Relaxed structures from a DFT study of Sb substituting for Si at the coincidence interface of tetragonal MoSi2(110) with two sheets of graphene

They can include metastable forms and reference structures, such as a clean host or a free molecule. Learned potentials proposed many of the starting structures, and made any amorphous part.

A slab (C52Mo24SbSi47, net moment 3 μB), relaxed in r2SCAN+rVV10 with the first 38 atoms held:
124
Lattice="9.0194 0 0 4.4882 7.8234 0 0 0 30.99" pbc="T T F"
C 7.858 0.377 9.85
C 2.656 0.578 9.848
C 1.267 0.98 9.848
C 7.508 1.781 9.849
C 9.935 2.381 9.847
C 8.547 2.784 9.845
C 5.771 3.59 9.845
C 8.198 4.189 9.836
C 6.811 4.592 9.836
C 10.623 4.79 9.837
C 9.237 5.19 9.842
C 11.661 5.792 9.847
C 5.082 1.182 9.855
C 3.694 1.58 9.854
C 6.119 2.185 9.851
C 3.344 2.985 9.873
C 1.954 3.387 9.86
C 4.384 3.991 9.859
C 4.03 5.392 9.86
C 6.461 5.994 9.852
C 5.07 6.396 9.876
C 8.884 6.595 9.87
C 7.495 6.999 9.852
C 11.312 7.197 9.853
C 9.923 7.601 9.871
C 4.717 7.801 9.863
Si 2.821 0.325 13.205
Si 7.336 0.313 13.216
Si 5.017 1.593 13.217
Si 9.534 1.587 13.218
Si 5.071 4.234 13.215
Si 9.578 4.234 13.225
Si 7.263 5.503 13.223
Si 11.767 5.507 13.202
Mo 2.789 2.919 13.265
Mo 7.305 2.905 13.273
Mo 5.035 6.819 13.263
Mo 9.533 6.828 13.267
Sb 11.761 5.729 2.884
C 4.057 0.156 6.485
C 2.668 0.557 6.484
C 6.483 0.758 6.487
C 5.095 1.159 6.485
C 8.91 1.359 6.485
C 7.522 1.761 6.485
C 2.317 1.961 6.486
C 9.948 2.363 6.485
C 4.744 2.563 6.486
C 3.356 2.964 6.489
C 7.171 3.165 6.484
C 5.782 3.566 6.485
C 9.597 3.767 6.486
C 8.209 4.168 6.484
C 3.005 4.368 6.494
C 10.635 4.77 6.492
C 5.431 4.97 6.488
C 4.043 5.372 6.494
C 7.858 5.572 6.485
C 6.47 5.973 6.485
C 10.284 6.174 6.492
C 8.896 6.575 6.488
C 12.711 6.776 6.494
C 11.323 7.177 6.493
C 6.118 7.377 6.486
C 4.73 7.779 6.488
Si 1.678 2.269 15.439
Si 6.189 2.268 15.438
Si 3.899 3.556 15.437
Si 8.409 3.555 15.441
Si 3.922 6.18 15.435
Si 8.431 6.182 15.44
Si 6.143 7.466 15.434
Si 10.652 7.466 15.437
Mo 3.92 0.958 15.468
Mo 8.432 0.954 15.469
Mo 6.165 4.867 15.471
Mo 10.676 4.868 15.469
Si 2.8 0.307 17.719
Si 7.312 0.307 17.721
Si 5.041 1.605 17.718
Si 9.549 1.603 17.721
Mo 2.787 2.913 17.71
Mo 7.299 2.912 17.708
Si 5.046 4.22 17.722
Si 9.557 4.22 17.723
Si 7.283 5.515 17.722
Si 11.795 5.516 17.72
Mo 5.032 6.823 17.706
Mo 9.542 6.822 17.709
Mo 3.925 0.958 19.952
Mo 8.426 0.962 19.961
Si 1.668 2.263 19.975
Si 6.182 2.265 19.978
Si 3.912 3.564 19.986
Si 8.417 3.56 19.984
Mo 6.168 4.859 19.962
Mo 10.68 4.87 19.973
Si 3.914 6.176 19.974
Si 8.422 6.174 19.975
Si 6.144 7.467 19.993
Si 10.667 7.474 19.986
Si 2.801 0.307 22.226
Si 5.043 1.606 22.232
Mo 2.788 2.904 22.2
Mo 7.3 2.913 22.214
Mo 5.058 6.838 22.168
Mo 9.536 6.827 22.2
Si 7.334 0.281 22.288
Si 9.536 1.597 22.262
Si 9.575 4.231 22.265
Si 5.034 4.252 22.288
Si 7.272 5.507 22.262
Si 11.807 5.523 22.298
Mo 3.902 0.945 24.359
Mo 8.408 0.965 24.434
Mo 6.162 4.843 24.434
Mo 10.689 4.876 24.423
Si 6.135 7.462 24.427
Si 6.147 2.245 24.463
Si 1.696 2.254 24.462
Si 3.9 3.508 24.497
Si 8.412 3.557 24.451
Si 8.428 6.203 24.462
Si 10.612 7.491 24.497
